Computed values

1. Fr2RbCmCl6 in Fm-3m: r2SCAN+rVV10 shortest Cm–Cl bond length 2.68 Å, shortest Rb–Cl distance 3.05 Å, shortest Fr–Cl distance 4.06 Å